Computed values

| compound | symmetry | case | method | mean nearest-neighbour (NN) distance of rhodium for a coordination number of 12 [Å] |
|---|---|---|---|---|
| CoRhNi2Cu2 | Pmm2 | 1 + 1 superlattice | GGA-PBEsol | 2.558 |